Crystal & Case & Method & Remark & Result \\
\hline
freestanding Hf$_{0.5}$Zr$_{0.5}$O$_2$ membrane with (111) faces and 5 cation layers, derived from the polar oIII polymorph (Pca2_1) & polar axis c, Hf and Zr in alternate planes, at +1.5% biaxial strain, with 1 × (OH⁻ added on the positive face and H⁺ added on the negative face) per 47 Å² cell & r2SCAN on r2SCAN+rVV10 geometries & not checked against measurements & surface energy γ (mean of both faces, relative to the equally strained crystal and free H2O at 0 K) 1.1 J/m2; energy relative to the bulk monoclinic (P21/c) phase without strain and free H2O at 0 K 386.8 meV per cation; excess energy of the equally strained parent bulk over the zero-strain bulk monoclinic polymorph (P21/c) 65.7 meV per cation; energy of reaction of the pristine film with H$_2$O, per charge pair formed on its faces (negative if exothermic) -2.026 eV \\
a free-standing (010) film of 6 cation layers cut from polar orthorhombic (Pca21) ZrO2 & polar axis c, with 1 HCl taken up on each face per 27 Å² cell & LDA on r2SCAN+rVV10 geometries & not checked against measurements & surface energy γ (mean of both faces, relative to the crystal and free HCl at 0 K) 0.6 J/m2; relative energy ΔE taking the bulk m-phase (P21/c) and isolated HCl at 0 K as zero 193.6 meV per cation; energy of the uncleaved crystal above the bulk monoclinic phase (space group P21/c) 40.1 meV per cation; adsorption energy per HCl relative to the bare film (negative if favorable) -2.308 eV \\
a free-standing (100) film of 6 cation layers cut from polar orthorhombic (Pca21) HfO2 & polar axis c, with 2 × (O added as a peroxide) on each face per 25 Å² cell & LDA on r2SCAN+rVV10 geometries & not checked against measurements & surface energy γ (mean of both faces, relative to the crystal and free O2 at 0 K) 1.8 J/m2; relative energy ΔE taking the bulk m-phase (P21/c) and isolated O$_2$ at 0 K as zero 533.4 meV per cation; energy of the uncleaved crystal above the bulk monoclinic phase (space group P21/c) 48.6 meV per cation; E$_{ads}$ per O bound as peroxide (vs. bare film + O$_2$, negative if favorable) -0.053 eV; vacuum-level difference ΔE$_{vac}$ between the two sides (absolute value) 0.00 eV \\